We ran finite-field PBEsol on those unreacted O-H bonds that were held in place (4 per cell) around the step O-Ru(C5H5)* + H2O + H2O → O-Ru(OH)* + CpH + H2O (earlier: RuCp2 binds at O-H and loses Cp as CpH) on α-cristobalite SiO₂(101) surface with 4.9 single silanol groups per nm² (1.6 nm² supercell) (remark: not checked against measurements; the product may have lower forms; each bond is taken as a local mode) and found that its total infrared stretching intensity after the reaction step, polarised perpendicular to the surface is 24 km/mol.